Calculated properties

- SnPbSi4Ge6 in C2: GLLB-SC calculated band gap 0.46 eV